Task: estimate the LDA result for marcasite-type FeP2 in Pnnm, no. 58.
Answer: calculated min. direct gap 0.669 eV

Q: What does GW (G0W0@PBE) give for In2AlP3 in P3m1, no. 156?
A: The calculated E_g is 1.8 eV.

Q: What does MACE-MPA-0 (machine-learned potential) give for Sn3CGe2 in I-4m2, no. 119 ((001) in-plane biaxial strain of +0.75%)?
A: The atomic volume is 24 Å³ per atom.

Task: estimate the MACE-MPA-0 (machine-learned potential) result for CV2 in P-3m1, no. 164 (remark: without LO-TO splitting).
Answer: top zone-centre optical mode 558 cm⁻¹